Computed values

Ti3VCr2N6 (space group C2/m) by DFT-r2SCAN (remark: doubtful: the reference from which the result counts may be unsound) → ΔE_mix vs. R-3m TiCrN2 and R-3m TiVN2 8.549 meV/atom